Calculated properties

Calculations on Nb-substituted α-Ga2O3 (R-3c) ([Nb] = 1.3×10²¹ cm⁻³, 3.12% of Ga sites) (periodic dopants in charge state q = 0, undoped lattice parameters from r2SCAN, w/o SOC) with r2SCAN (remark: the same calculation in HSE06 missed its lab check; the band is ill-defined, so it's taken as rigid; dopant states pin the Fermi level, so the carrier count is an estimate) yield a Fermi energy EF above the valence-band maximum (VBM) of 4.035 eV.
With r2SCAN, we obtain for the Σ7 (321)[-111] symmetric tilt grain boundary in bcc W (uniaxial strain along the GB normal at 0 K with no lateral strain, 60-site bicrystal supercell, shortest dimension 5.5 Å, 13 Å between GBs, E_cut = 450 eV, zero strain at the clean bicrystal length, positive in tension) (remark: not fully relaxed) a normal component of stress at 15% extension of 18.1 GPa and a normal component of stress at 18% extension of 19.0 GPa.